{"formula": "amorphous HfO2 with fluorine, reconstructed", "case": "recoil ejection of HfF4 from the surface, kick along the outward normal to the group HfF4 as a whole with ligands that it shared with its neighbours, which has 2 Hf-O and 3 F-Hf bonds to the surface and whose Hf lies 1.90 Å below the highest atom, 1.19 nm² cell at 0 K", "xc": "r²SCAN molecular dynamics", "remark": "not checked against measurements; may be off, as the trajectory didn't conserve energy well; a learned potential made the glass", "outward kinetic energy left to the HfF4 once it has escaped (estimated after a recoil of 11.81 eV) [eV]": 0.07}